| compound | space group | case | theory | remark | result |
|---|---|---|---|---|---|
| cubic VCrFe2(1 1 0) | F-43m | 6.0 Å thin film | PBEsol | doubtful | specific surface energy 3.06 J/m² |
| tetragonal PtPd6Cu | P4/mmm | Zn substitutional on Cu, on 1 of 4 sublattice sites | r2SCAN | - | N(E) within ~0.4 eV of E_F 1.359 states/eV per atom |
| hexagonal YAuIn(10-10) | P-62m | 13.2 Å thin film | r2SCAN+SOC | - | work function 3.51 eV |
| cubic TaRuCoZn | F-43m | neutral Ru vacancy, 32-atom supercell, elemental reference states | HSE06 | doubtful: it includes the strain energy of another functional's geometry | formation energy 2.83 eV |
| orthorhombic TbSeO3Cl | Pnma | - | r2SCAN | - | magnetic moment 1.00 Bohr magnetons per atom |
| trigonal CsScGeBr6 | P312 | - | SG4 | - | theoretical direct band gap 2.755 eV |
| tetragonal Mg4Bi2N | I4/mmm | - | PBEsol | - | C33 101.3 GPa; C44 6.73 GPa; Hill-averaged Poisson ratio 0.367; polycrystalline longitudinal elastic wave velocity v_l 3.657 km s⁻¹; polycrystalline transverse sound velocity 1.676 km s⁻¹; Debye temperature (elastic) 206.6 K |
| LiNbO3-type ZnTiO3 | R3c | Ir substituting for Ti, 1 in 8 | vdW-DF2 | doubtful: it includes the strain energy of another functional's geometry | substitution energy E_sub 7.98 eV |
| Ag2Cu7 | Immm | - | PBEsol | - | E_form 0.05 eV per atom |
| In3PAs2 | Imm2 | (100) surface, 6.4 Å film | PBEsol | - | valence band maximum below the vacuum level 5.01 eV |
| trigonal NaLi2AcP2 | P-3m1 | neutral Li on the Na site, 54-atom supercell, elemental reference states | OFR2 | doubtful: it includes the strain energy of another functional's geometry | formation energy -0.22 eV |
| TlSe-type In0.5Ga0.5Se(1 0 0) | I4/mcm | 4.1 Å thin film | HISS | - | valence band maximum below the vacuum level 5.96 eV |